Calculated properties

| crystal | space group | method | net spin moment [μB/atom] |
|---|---|---|---|
| CrTa8Nb7S8 | #99 | r2SCAN+rVV10 | 0.0 |